Calculated properties

| formula | space group | system | method | result |
|---|---|---|---|---|
| In2AlNSb2 | P3m1 | at 4 GPa | HSE06 | density of electronic states g(E) within roughly 0.2 eV on either side of the Fermi level 0.106 states/eV per atom |
| MoSi2-type AlCr2 | - | -0.8% equibiaxial strain in (110) | r2SCAN | density of electronic states g(E) within roughly 0.2 eV on either side of the Fermi level 0.782 states/eV per atom; mean magnitude of the group velocity on the Fermi surface 2.990 10⁵ m/s; E(ε) − E(0) 2.032 meV/atom; mean in-plane stress (negative in compression) -3.264 GPa |
| HfScBa2O6 | Fm-3m | - | PBEsol | density of electronic states g(E) within roughly 0.2 eV on either side of the Fermi level 0.716 states/eV per atom; GH 80.55 GPa; aggregate Young's modulus Y (VRH) 204.1 GPa; single-crystal elastic constant C11 283.8 GPa; single-crystal elastic constant C12 76.72 GPa; single-crystal elastic constant C44 68.03 GPa |
| PbSi3CGe3 | Pmm2 | - | SCAN | density of electronic states g(E) within roughly 0.2 eV on either side of the Fermi level 0.012 states/eV per atom |
| Ni2Ga2Sn | P-3m1 | -4.5% biaxial strain in the (0001) plane | LDA | density of electronic states g(E) within roughly 0.2 eV on either side of the Fermi level 0.284 states/eV per atom; E(ε) − E(0) 43.21 meV/atom; mean in-plane stress (negative in compression) -10.24 GPa |
| AlCu2Ir | F-43m | - | vdW-DF-C09 | density of electronic states g(E) within roughly 0.2 eV on either side of the Fermi level 0.348 states/eV per atom; mean magnitude of the group velocity on the Fermi surface 7.331 10⁵ m/s |
| SrMg3 | Fm-3m | - | optB88-vdW | density of electronic states g(E) within roughly 0.2 eV on either side of the Fermi level 0.697 states/eV per atom; mean magnitude of the group velocity on the Fermi surface 5.115 10⁵ m/s |
| ordered Ti1.5Zr0.5CAs | P3m1 | in the Ti3TaC2As2 lattice | rSCAN | density of electronic states g(E) within roughly 0.2 eV on either side of the Fermi level 0.613 states/eV per atom |
| SnHfSe2Te2 | C2/m | - | LDA | density of electronic states g(E) within roughly 0.2 eV on either side of the Fermi level 0.416 states/eV per atom |
| Hf3S2SeTe3 | R3 | - | optB88-vdW | density of electronic states g(E) within roughly 0.2 eV on either side of the Fermi level 0.131 states/eV per atom |
| Hf2CSe | P63/mmc | - | HSE06 | density of electronic states g(E) within roughly 0.2 eV on either side of the Fermi level 0.158 states/eV per atom |
| Al3MoSc4 | I4/mmm | - | LDA | density of electronic states g(E) within roughly 0.2 eV on either side of the Fermi level 0.526 states/eV per atom |